First-principles data

DFT (r2SCAN) predicts that monoclinic Ba3RhO6 (C2/m) (remark: not the ground state) has a ⟨d_NN⟩ (Rh site, 6-fold coordination) of 1.933 Å.